Calculated properties

NaLi2Sb (sodium lithium antimonide) [Fm-3m], (111) slab / r2SCAN+rVV10 / ionisation energy IE at the slab's level of DFT: 2.54 eV / EA (slab functional): 1.36 eV
Th3O4NF [P3m1], (11-20) slab / r²SCAN / ionisation energy IE at the slab's level of DFT: 3.93 eV / EA (slab functional): 0.40 eV
TlAlTe2 (thallium aluminum telluride) [I4/mcm], (110) slab / r2SCAN+rVV10 / ionisation energy IE at the slab's level of DFT: 4.57 eV / EA (slab functional): 3.70 eV
CuAlTe2 [I-42d], (110) surface / r2SCAN+rVV10 / ionisation energy IE at the slab's level of DFT: 4.99 eV / EA (slab functional): 3.29 eV